Crystal & System & Theory & Remark & Strongest-binding-site segregation energy, relative to the most stable site in bulk Mo (negative if bound) [eV] \\
\hline
bcc Mo Σ17(530)/[001] symmetric tilt GB with H solute atoms & 1.15 solute atoms/nm² & PBEsol & the same calculation in r2SCAN missed its lab check & -0.86 \\